Simulation summary

With LDA, we obtain for tetragonal Mg3ZrRh4 [P4/mmm] a density of states within about 0.2 eV of the Fermi level of 0.362 states/eV per atom.
With r²SCAN, we obtain for tetragonal Sc2HfCu [P4/mmm] (+1% axial strain in the [001] direction) a density of states within about 0.2 eV of the Fermi level of 1.020 states/eV per atom, a mean Fermi velocity of 2.857 10⁵ m/s, an energy relative to the unstrained cell of 0.543 meV/atom and a uniaxial stress, positive in tension of 0.961 GPa.
With HSE06, we obtain for hexagonal LiGeSb [P63mc] a density of states within about 0.2 eV of the Fermi level of 0.088 states/eV per atom.
Calculations on hexagonal MoP with WC yield a density of states within about 0.2 eV of the Fermi level of 0.392 states/eV per atom and a mean Fermi velocity of 6.189 10⁵ m/s.
With GGA-PBEsol, we obtain for tetragonal ScCdPt2In2 [P-4m2] a density of states within about 0.2 eV of the Fermi level of 0.671 states/eV per atom, a shear modulus (Hill average) of 16.62 GPa, a Young's modulus (Hill average) of 47.33 GPa, an elastic constant C11 of 136.4 GPa, an elastic constant C12 of 92.67 GPa and an elastic constant C13 of 84.87 GPa.
Calculations on monoclinic Cu2CdPbSTe3 [Cm] (same cell size and shape as Cu2CdGeSTe3) with LDA yield a density of states within about 0.2 eV of the Fermi level of 0.157 states/eV per atom.
Calculations on trigonal Y3AsTe2 [P-3m1] (+1.5% biaxial strain parallel to (0001), zero out-of-plane strain) with r²SCAN+SOC yield a density of states within about 0.2 eV of the Fermi level of 0.456 states/eV per atom, an energy relative to the unstrained cell of 5.895 meV/atom and a mean in-plane stress, positive in tension of 2.173 GPa.
With GGA-PBEsol, we obtain for tetragonal Nb2W [I4/mmm] a density of states within about 0.2 eV of the Fermi level of 0.959 states/eV per atom and a mean Fermi velocity of 5.405 10⁵ m/s.
With GAM, we obtain for rhombohedral HgGa4P4Te [R3m] a density of states within about 0.2 eV of the Fermi level of 0.071 states/eV per atom.
With AM05, we obtain for rhombohedral AlGeS2 [R-3m] (same cell size and shape as AlSnS2) (remark: doubtful: the average over energy may be far from the value at the Fermi level itself, and can even change the other way) a density of states within about 0.2 eV of the Fermi level of 0.370 states/eV per atom.
Calculations on hexagonal TaPdCu [P-6m2] (same cell size and shape as TaNiCu) with r²SCAN yield a density of states within about 0.2 eV of the Fermi level of 0.560 states/eV per atom, a mean Fermi velocity of 5.466 10⁵ m/s, a Drude plasma energy (mean over directions) of 6.601 eV, a Drude plasma energy (in the basal plane) of 6.020 eV, a Drude plasma energy (along c) of 7.631 eV and a resistivity times mean free path, ρλ (mean over directions) of 7.476 10⁻¹⁶ Ω m².
Calculations on NbPd [Pmma] with HISS yield a density of states within about 0.2 eV of the Fermi level of 0.657 states/eV per atom and a mean Fermi velocity of 5.053 10⁵ m/s.
Calculations on VNi5 [P-62m] with PBEsol+SOC yield a density of states within about 0.2 eV of the Fermi level of 1.072 states/eV per atom.
With LDA, we obtain for tetragonal BaPdSiGe2 [I4mm] (+3% biaxial strain parallel to (100), zero out-of-plane strain) a density of states within about 0.2 eV of the Fermi level of 0.384 states/eV per atom, an energy relative to the unstrained cell of 20.90 meV/atom and a mean in-plane stress, positive in tension of 5.231 GPa.
Calculations on hexagonal Ru5Al [P-62m] with rev-vdW-DF2 yield a density of states within about 0.2 eV of the Fermi level of 1.240 states/eV per atom.
Calculations on YPtAuAg [I-4m2] (+0.5% uniaxial strain along [001]) with r²SCAN yield a density of states within about 0.2 eV of the Fermi level of 0.465 states/eV per atom, a mean Fermi velocity of 5.125 10⁵ m/s, an energy relative to the unstrained cell of -0.002 meV/atom and a uniaxial stress, positive in tension of 0.296 GPa.
Calculations on ThCr2Si2-type SrCo2Si2 [I4/mmm] with SG4 yield a density of states within about 0.2 eV of the Fermi level of 0.453 states/eV per atom.
Calculations on tetragonal Ti2Al [I4/mcm] with r²SCAN yield a density of states within about 0.2 eV of the Fermi level of 1.047 states/eV per atom, a Drude plasma energy (mean over directions) of 3.544 eV, a Drude plasma energy (in the basal plane) of 3.031 eV, a Drude plasma energy (along c) of 4.394 eV, a resistivity times mean free path, ρλ (mean over directions) of 11.66 10⁻¹⁶ Ω m² and a resistivity times mean free path, ρλ (in the basal plane) of 14.69 10⁻¹⁶ Ω m².
Calculations on orthorhombic RuB2 [Pmmn] with WC yield a density of states within about 0.2 eV of the Fermi level of 0.213 states/eV per atom.
Calculations on rhombohedral Cd2InN [R-3m] (same cell size and shape as Mg2InN) with LDA yield a density of states within about 0.2 eV of the Fermi level of 0.409 states/eV per atom and a mean Fermi velocity of 4.657 10⁵ m/s.
With GGA-PBEsol, we obtain for orthorhombic WTiMo2C4 [Pmm2] a density of states within about 0.2 eV of the Fermi level of 0.549 states/eV per atom, a shear modulus (Hill average) of 182.5 GPa, a Young's modulus (Hill average) of 462.6 GPa, a Poisson's ratio (Hill average) of 0.267, a longitudinal speed of sound in a polycrystal of 7.764 km/s and a transverse speed of sound in a polycrystal of 4.377 km/s.
With rSCAN, we obtain for hexagonal TaRhCo [P63/mmc] ((0001) in-plane biaxial strain of +1.5%) a density of states within about 0.2 eV of the Fermi level of 0.945 states/eV per atom, an energy relative to the unstrained cell of 10.38 meV/atom and a mean in-plane stress, positive in tension of 7.968 GPa.
With rSCAN, we obtain for cubic VPt2Al [Fm-3m] (same cell size and shape as VNi2Al) a density of states within about 0.2 eV of the Fermi level of 0.685 states/eV per atom, a mean Fermi velocity of 4.044 10⁵ m/s, a spin polarisation near the Fermi level of 32.85 % and a largest spin moment on one atom of 1.806 μB.
With HSE06, we obtain for trigonal AgInSe2 [P3m1] a density of states within about 0.2 eV of the Fermi level of 0.093 states/eV per atom.
Calculations on ScSi2 [Cmcm] with GGA-PBEsol yield a density of states within about 0.2 eV of the Fermi level of 0.367 states/eV per atom.
Calculations on tetragonal NbPtAl2 [P4/mmm] (+0.75% axial strain in the [001] direction) with r²SCAN yield a density of states within about 0.2 eV of the Fermi level of 0.442 states/eV per atom, a mean Fermi velocity of 4.563 10⁵ m/s, an energy relative to the unstrained cell of 0.096 meV/atom and a uniaxial stress, positive in tension of 0.097 GPa.
Calculations on rhombohedral Hf2In2N [R-3m] with r²SCAN+SOC yield a density of states within about 0.2 eV of the Fermi level of 0.353 states/eV per atom.
With LDA, we obtain for orthorhombic BaSrPdAg [Amm2] a density of states within about 0.2 eV of the Fermi level of 0.511 states/eV per atom and a mean Fermi velocity of 4.942 10⁵ m/s.
With PBEsol+SOC, we obtain for cubic Mn2CoGe [F-43m] (+1.5% strain along [001], no Poisson relaxation) a density of states within about 0.2 eV of the Fermi level of 1.549 states/eV per atom, a largest spin moment on one atom of 2.856 μB and a largest orbital moment on one atom, in size of 0.064 μB.
With rVV10, we obtain for trigonal Ti3S2Se4 [P3m1] ((0001) in-plane biaxial strain of +1%) a density of states within about 0.2 eV of the Fermi level of 0.286 states/eV per atom, an energy relative to the unstrained cell of 1.676 meV/atom and a mean in-plane stress, positive in tension of 1.224 GPa.
Calculations on tetragonal WPtRu [P4/nmm] (same cell size and shape as WPtCu) with r²SCAN yield a density of states within about 0.2 eV of the Fermi level of 0.745 states/eV per atom, a Drude plasma energy (mean over directions) of 5.297 eV, a Drude plasma energy (in the basal plane) of 6.205 eV, a resistivity times mean free path, ρλ (mean over directions) of 8.655 10⁻¹⁶ Ω m², a resistivity times mean free path, ρλ (in the basal plane) of 6.393 10⁻¹⁶ Ω m² and a resistivity times mean free path, ρλ (along c) of 29.58 10⁻¹⁶ Ω m².
With GGA-PBEsol, we obtain for orthorhombic Co3Ga2Ge [Cmmm] (+1.2% shear deformation between [100] and [001]) a density of states within about 0.2 eV of the Fermi level of 0.487 states/eV per atom, a spin polarisation near the Fermi level of 37.40 %, a largest spin moment on one atom of 0.535 μB, an energy relative to the unstrained cell of 0.465 meV/atom and a shear stress of 1.070 GPa.